The F recoil in AlF₃ (α-AlF₃ structure, struck atom bonded to 2 Al, 176-atom cell, T = 0 K, recoil about 3° off [112̄0] and 39° off the nearest bond vector, passing 0.2 Å from the F atom 4.8 Å ahead, one 22.6 eV recoil run) was studied in r²SCAN molecular dynamics, where its distance of the primary knock-on atom (PKA) from its initial position at 30.58 fs equals 2.40 Å, its distance of the primary knock-on atom (PKA) from its initial position at 45.57 fs equals 2.79 Å, its distance of the primary knock-on atom (PKA) from its initial position at 69.64 fs equals 3.02 Å, its distance of the primary knock-on atom (PKA) from its initial position at 101.99 fs equals 3.07 Å, its distance of the primary knock-on atom (PKA) from its initial position at 153.45 fs equals 3.38 Å and its distance of the primary knock-on atom (PKA) from its initial position at 226.74 fs equals 3.67 Å.